Computed values

Task: estimate the PBEsol result for the band of the Si-O stretch of OH bonded to Si (mixed with the bend of OH bonded to Si; motion of the slab's own bonds; 5 modes per cell) at the reacting site after the step Hf-O-H* + AlMe3 → Hf-O-AlMe2* + CH4 (earlier: HfCl4 binds at O-H and loses Cl as HCl, then H2O replaces the grafted group's Cl with OH, releasing HCl (three times)) on α-cristobalite SiO2(101) with 4.9 single silanols per nm² (1.6 nm² cell) (remark: not checked against measurements; the product may have lower forms).
Answer: out-of-plane IR intensity per cell 170 km/mol

Q: What does rev-vdW-DF2 give for the band of the bend of SiH bonded to three Si (4 modes per cell) at the reacting site before the step O-H* + MoO2Cl2 → O-MoO2Cl* + HCl on Si(100)-(2×1), with one OH and one H on each dimer, and every OH on the same side of the row (1.2 nm² cell) (remark: not checked against measurements)?
A: The out-of-plane IR intensity per cell is 0.6 km/mol.

Q: What does rev-vdW-DF2 give for the band of the Si-N stretch of NH2 bonded to Si (mixed with the motion of the slab's own bonds; 6 modes per cell) at the reacting site before the step N-H* + HfBr4 → N-HfBr3* + HBr on (0001) face of beta-Si3N4 carrying 6.0 NH2 sites and 6.0 NH sites per nm² (cell area 1.5 nm²) (remark: not checked against measurements)?
A: The out-of-plane IR intensity per cell is 120 km/mol.

Task: estimate the rev-vdW-DF2 result for the band of the symmetric Ru-C stretch of CH bonded to two C and Ru (mixed with the skeletal bend at CH bonded to two C and Ru; one mode per cell) at the reacting site before the step C5H5* → C5H4* + H* (earlier: Cp is adsorbed alone) on clean Ru(0001) (cell area 1.0 nm²) (remark: not checked against measurements).
Answer: out-of-plane IR intensity per cell 0.1 km/mol

Task: estimate the PBEsol result for the band of the rock of CH2 bonded to C and Si (mixed with the rock of CH2 bonded to two C; the lower in wavenumber of 2 such; one mode per cell) at the reacting site after the step O-H* + Si(nPr)Cl3 → O-Si(nPr)Cl2* + HCl on HfO2(-111) (monoclinic, hydroxylated, terminal OH 2.3/nm², bridging OH 2.3/nm²) (cell area 1.3 nm²) (remark: not checked against measurements; the product may have lower forms).
Answer: out-of-plane IR intensity per cell 8.8 km/mol

Task: estimate the rev-vdW-DF2 result for the band of the O-H stretch of weakly hydrogen-bonded OH bonded to Al (one mode per cell) at the reacting site after the step O-H* + Hf(NMe2)4 → O-Hf(NMe2)3* + HNMe2 on (10-10) surface of AlN with one OH group bonded to each outermost aluminum and one hydrogen atom to each outermost nitrogen (cell area 0.9 nm²) (remark: not checked against measurements; the product may have lower forms).
Answer: out-of-plane IR intensity per cell 31 km/mol

Task: estimate the r2SCAN+rVV10 result for the band of the C-H stretch of CH3 bonded to Mo and Si (the 2nd highest in wavenumber of 3 such; one mode per cell) at the reacting site after the step SiHMe3 → SiMe3* + H* on clean Mo(110) (cell area 1.1 nm²) (remark: not checked against measurements; the product may have lower forms).
Answer: out-of-plane IR intensity per cell 0.7 km/mol

Task: estimate the PBEsol result for the band of the bend of CH bonded to two C and Ir (the 3rd highest in wavenumber of 6 such; one mode per cell) at the reacting site after the step Pt(MeCp)Me3 → Pt(MeCp)Me2* + Me* on clean Ir(111) (cell area 1.0 nm²) (remark: not checked against measurements; other bonds also changed, which the equation doesn't show; the product may have lower forms).
Answer: out-of-plane IR intensity per cell 0.1 km/mol

Task: estimate the r2SCAN+rVV10 result for the band of the Hf-O stretch of O bonded to C and Hf (mixed with the motion of the slab's own bonds; skeletal bend at Al bonded to six O; 2 modes per cell) at the reacting site after the step O-H* + Hf(OMe)4 → O-Hf(OMe)3* + MeOH on surface-hydroxylated α-Al2O3(0001) with bridge-bonded OH at an areal density of 15.3 nm⁻² (cell area 1.4 nm²) (remark: not checked against measurements; the product may have lower forms; less sure, as it couples to atoms that were held).
Answer: out-of-plane IR intensity per cell 18 km/mol

Task: estimate the r2SCAN+rVV10 result for the band of the wag of SiH2 bonded to two O (one mode per cell) at the reacting site after the step O-SiH2(NHtBu)* + H2O → O-SiH2(OH)* + tBuNH2 (earlier: SiH2(NHtBu)2 binds at O-H and loses NHtBu as tBuNH2) on amorphous InGaZnO4 with 6.9 OH per nm² (1.2 nm² cell) (remark: not checked against measurements; one small patch, and a learned potential made the glass; the product may have lower forms).
Answer: out-of-plane IR intensity per cell 18 km/mol